First-principles data

Task: estimate the HSE06-D3(BJ)//r2SCAN+rVV10 with a ωB97M-V cluster correction result for the etch step (*O)2SiF2 + HF(g) + NH3(g) → (*O)SiF3 + *OH + NH3(g) (HF breaking the Si-O back bond, with NH3 as the proton's relay) on amorphous SiO₂ with a surface F coverage of 4.1 nm⁻² (at the Si that starts bonded to F at 1.56, F at 1.58, O at 1.60 and O at 1.61 Å, whose 1.61 Å bond breaks, 1.45 nm² cell) (remark: r2SCAN+rVV10 missed its lab check on barriers; a barrierless path may exist; a higher saddle may lie on the way; one patch of a glass that a learned potential made; one site of one small amorphous model; the saddle covers only a later part of the step; the surface is metastable, as it has a lower form).
Answer: transition-state energy (relative to the separated reactants) -0.92 eV

Task: estimate the rev-vdW-DF2//r2SCAN+rVV10 result for the reaction Ru(tmm)(CO)3 → Ru(tmm)(CO)2* + CO (Ru(tmm)(CO)3 = tricarbonyl(trimethylenemethane)ruthenium) at a full inhibitor layer of butylphosphonic acid (bound by BuPO3H2 + OH* → PC4H10O3* + H2O; 3.3 per nm²) on amorphous HfO2 with 6.7 OH per nm² (1.19 nm² cell) (remark: not checked against measurements; a higher saddle may lie on the way; an unconfirmed saddle; one patch of a glass that a learned potential made).
Answer: transition-state energy (relative to the separated reactants) 2.83 eV, activation barrier (from the adsorbed state) 3.36 eV and shift of the transition-state energy by the inhibitor (inhibited less uninhibited surface, each at its best site) 1.94 eV